We ran r2SCAN+rVV10 on Pm-3m LaSn3(100) on R-3c Cr2O3(10-11) and found that its closest atomic contact across the interface is 2.30 Å and its interface dipole is -1.42 eV.
We ran r2SCAN+rVV10 on I4/mmm HfH$_2$(101) on top of P6$_3$mc ZnO(11$\bar{2}$0) (remark: this method failed a lab check: work of separation) and found that its ideal work of separation is 1.87 J m-2.
We ran r²SCAN on Pd impurity at the Ti site of the TiSi(101)/Si(001) heterointerface (1.69×10¹⁴ per cm²) (remark: another sort of site lies lower; a lone dopant may differ; an idealized interface; this method failed its lab check) and found that its energy of the interstitial configuration in the interior of silicon, measured from the primary interface site is 0.81 eV, its total energy with the impurity replacing Si in the first atomic layer of Si minus that with it at the main interface site is -0.93 eV, its ΔE (main interface site → interfacial interstitial site) is -0.97 eV, its site energy w.r.t. the main interface site (substituting for Ti, 1st TiSi atomic layer) is 0.11 eV, its energy at the Ti site in the second atomic layer of TiSi relative to the main interface site is 0.00 eV and its relative energy (substituting for Ti in atomic layer 3 of TiSi, vs. main interface site) is 0.00 eV.
When the junction between β-AlGaO$_3$ and β-(Al$_{0.25}$Ga$_{0.75}$)$_2$O$_3$, strained to β-Ga$_2$O$_3$ ($\bar{2}$01) is calculated with a dielectric-dependent hybrid+SOC, the conduction band offset (second layer relative to the first layer) is -0.492 eV, the theoretical band gap E$_g$ of the first layer is 6.054 eV and the theoretical band gap E$_g$ of the second layer is 5.409 eV.
When P6/mmm ThIr$_5$(10$\bar{1}$0) on top of P$\bar{4}$m2 Si$_3$Ge(210) [diamond structure (310)] is calculated with r2SCAN+rVV10 (remark: this method failed a lab check: work of separation), the ideal work of separation is 3.88 J m-2.
When 4H-SiC with an a-Ba$_{0.5}$Ta$_{0.5}$O$_{1.27}$N$_{0.32}$ overlayer is calculated with r2SCAN with hybrid band edges (remark: a learned potential made the glass; this method failed a lab check: barrier for electrons), the conduction band discontinuity (insulator relative to the semiconductor) is 0.521 eV.
We ran r2SCAN+rVV10 with HSE06 band edges on R3m InGaZnO$_4$(11$\bar{2}$0) grown on I$\bar{4}$2d CuPN$_2$(100) and found that its valence band offset (film relative to the substrate) is -1.65 eV and its conduction band offset (film relative to the substrate) is -1.96 eV.
We ran r2SCAN+rVV10 with HSE06 band edges on Cmce Ba$_2$PdF$_6$(100) grown on Fm$\bar{3}$m GeTe(100) and found that its valence band offset (film relative to the substrate) is -3.03 eV and its conduction band offset (film relative to the substrate) is 0.72 eV.